{"compound": "diamond-cubic Ge", "space_group": "Fd-3m", "system": "S on Ge's site next to S on Ge's site, at the measured lattice, charge +2, D3d symmetry", "method": "HSE06", "⟨d(S–Ge)⟩ (other S of the defect pair, 3 neighbors, 64-site cell, 1 k-point) [Å]": 2.380, "average distance between one of the two defect S atoms and 3 neighboring Ge atoms (64-site supercell, single k-point) [Å]": 2.380}